DFT results

[DFT (r2SCAN)] Bi₆IrO₁₂ [No. 148]: computed band gap = 0.63 eV
[hybrid DFT (HSE06)] GeO₂ (germanium dioxide) [No. 136], B diffusing interstitially, rutile, charge state +3: migration barrier (along [0 0 1]) = 1.03 eV
[hybrid DFT (HSE06)] HfZrO4 [Pc], Mg on Hf's site next to Ti on Hf's site, an ordered alloy (remark: the host may rearrange around Mg_Hf–Ti_Hf(+1)): net spin moment (charge +1) = 1 μB
[r2SCAN with HSE06 band edges] Ba₃(AsO₄)₂ (barium arsenate) [No. 166], F at the O position, Wyckoff 6c, x = 0, y = 0, z = 0.33: emission width at 300 K (hole capture at charge -1) = 0.74 eV
[DFT (r2SCAN)] antifluorite magnesium germanide, (111)-oriented surface, Mg-terminated, with Ge beneath: surface energy = 0.65 J/m2
[r2SCAN with HSE06 band edges] Bi2P4O13 [C2/c], F on O's site, site 8f at 0.11 0.49 0.39, in the growth that favours it most (remark: further charges may be stable): formation energy with Fermi level at valence band top (charge +1) = -2.80 eV, formation energy with Fermi level at valence band top (charge 0) = 1.78 eV, formation energy with Fermi level at valence band top (charge -1) = 5.45 eV
[DFT (r2SCAN)] TiC (titanium carbide) [No. 225], vacancy-assisted diffusion of substitutional Si on Ti sites, rock-salt (remark: The C atoms round a vacancy of Ti can bond to each other in many ways, of which a search meets only some): migration barrier (in all three dimensions) = 5.77 eV, top of the highest hop in which the guest moves = 5.12 eV
[DFT (r2SCAN)] Ho₆Ni₂Sn [No. 71], (101)-oriented surface, HoNi-terminated, with 2 Ho beneath: work function = 3.29 eV